Simulation summary

* monolayer MoSe2, etch step Cl2(g) → Cl (held as an anion, near the surface but with no covalent bond to it) + Cl (on 1 Se) (Cl2 breaking its Cl-Cl bond), 1.51 nm² cell: RPBE//r2SCAN+rVV10 (remark: not checked against measurements) E_ads before reaction (negative = bound) -0.01 eV, ΔE from the separated reactants to the product 1.03 eV
* gas-phase reaction Ga(OMe)3 → Ga(OMe)2 + OMe: ωB97M(2)//PBE0-D3(BJ) (remark: not checked against measurements) enthalpy of bond dissociation at 298 K 366.7 kJ mol⁻¹